Simulation summary

adsorbed Al(CH₃)₂Cl on Cu(111) by rev-vdW-DF2 (remark: this method missed its lab check) -> adsorption energy (negative values indicate binding) -1.03 eV, E_f (vs. Al(s), CH₄(g), HCl(g), H₂(g)) -0.88 eV
gas-phase dissociation RuCpMe(CO)2 → RuCpMe(CO) + CO by ωB97M-V//ωB97X-D3(BJ) (remark: not checked against measurements; far from the other functionals) -> dissociation energy at 0 K 1.96 eV
surface-fluorinated β-Ga₂O₃(010), 11.6 F nm⁻², ligand transfer F* + CCl4 → Cl* + CFCl3, which hands Cl to a top Ga atom (originally bonded to 3 F and 2 O), 1.37 nm² cell by RPBE//r2SCAN+rVV10 (remark: r2SCAN+rVV10 missed its lab check on barriers; the saddle may be that of another motion; the surface is metastable, as it has a lower form) -> activation energy E_a, referenced to the adsorbed state 0.30 eV, transition-state energy vs. reactants at infinite separation 0.85 eV, reverse barrier from the adsorbed products 0.29 eV
amorphous In-Ga-Zn oxide (In:Ga:Zn = 5:1:6), O atom (bonded to 3 Zn; 3.35 Å from the defect) at interstitial H (charge -1; as a hydroxyl; nearest metals Zn at 2.3 Å, Zn at 2.4 Å, Zn at 2.8 Å, Zn at 2.8 Å and In at 2.8 Å) by r²SCAN (remark: not checked against measurements; a learned potential made the glass; it may ionize in a larger cell; metals trap two of the electrons, and in HSE06 such forms are almost never as stable as charge +1; includes a lasting rearrangement of the glass; without the cell's charged background, about 0.2 eV higher per unit of positive charge; with the core hole its sign may differ) -> initial-state oxygen 1s core-electron binding energy minus its mean value in the film without defects -0.61 eV, defect-induced initial-state shift in the O 1s binding energy of the same atom 0.15 eV